First-principles data

Experiment gives unstrained Si (phase not stated) a band gap of 1.1 eV (indirect, bulk). Calculations on Si (space group R-3m) (under -2.4% of biaxial strain in the (111) plane) with PBEsol yield a calculated widest gap near the Fermi level of 0.201 eV and a calculated gap between filled and empty levels of 0.201 eV.

With r2SCAN, we obtain for P substituting for Sb in Al4SbAs3 (space group P-43m) (1 in 4) a calculated widest gap near the Fermi level of 1.309 eV and a calculated gap between filled and empty levels of 1.309 eV.

Experimentally, Ga2Se3 (Cc) has a band gap of 1.96 eV (β, 300 K, indirect, electroabsorption). Calculations on monoclinic Ga2Se3 with PBEsol yield a calculated widest gap near the Fermi level of 1.039 eV and a calculated gap between filled and empty levels of 1.039 eV.

With LDA, we obtain for RbAuSe (space group Cmcm) (under +1.5% of biaxial strain in the (001) plane) a calculated widest gap near the Fermi level of 1.544 eV and a calculated gap between filled and empty levels of 1.544 eV.

With PBE0@PBE, we obtain for a neutral Al antisite on the In site (site 2 of 2) in ordered In0.4Ga0.2Al0.4As (space group Cm) (30-atom cell) a calculated widest gap near the Fermi level of 1.621 eV and a calculated gap between filled and empty levels of 1.621 eV.

With PBE0, we obtain for Li16Nb2N8O (space group R-3) a calculated widest gap near the Fermi level of 5.227 eV and a calculated gap between filled and empty levels of 5.227 eV.

Calculations on substitutional Mg on the Cu site in ordered CuIn0.5Al0.5O2 (space group P-3m1) (1 in 8) with PBE+U yield a calculated widest gap near the Fermi level of 0.689 eV and a calculated gap between filled and empty levels of 0.000 eV.

Calculations on ordered Sc0.6In0.4N (space group C2/m) with LAK yield a calculated widest gap near the Fermi level of 1.812 eV and a calculated gap between filled and empty levels of 1.812 eV.

When undoped CsBr (Pm-3m) is measured, the band gap is 7.3 eV. Calculations on substitutional Se on the Br site in CsCl-type CsBr (space group Pm-3m) (1 in 16) with HSE06 yield a calculated widest gap near the Fermi level of 3.265 eV, a calculated gap between filled and empty levels of 1.553 eV, a net spin moment of the cell of 1 μB and a largest spin moment on one atom of 0.509 μB.

Calculations on ordered In0.25Ga0.75Se (space group P3m1) with PBE+D3(BJ) yield a calculated widest gap near the Fermi level of 0.611 eV and a calculated gap between filled and empty levels of 0.611 eV.

With LDA, we obtain for GaAl5P6 (space group Cm) a calculated widest gap near the Fermi level of 1.710 eV and a calculated gap between filled and empty levels of 1.710 eV.

Calculations on a neutral Se vacancy in SnPtS2Se2 (space group P2/m) (24-atom cell) with HSE06@PBE yield a calculated widest gap near the Fermi level of 0.404 eV and a calculated gap between filled and empty levels of 0.404 eV.